Cu1 Sb1 in P6_3/mmc
functional: r²SCAN
ε′(633 nm): -24
imaginary part of the dielectric function at 633 nm: 15

Ba1 Ga1 Zn2 in Amm2
functional: r²SCAN
ε′(633 nm): -0.21
imaginary part of the dielectric function at 633 nm: 19

Mo5 Ti1 V2 in I4/mmm
functional: r²SCAN
ε′(633 nm): -3.4
imaginary part of the dielectric function at 633 nm: 29

Mg5Pd4Ga in P4/mmm
functional: r²SCAN
ε′(633 nm): -15
imaginary part of the dielectric function at 633 nm: 12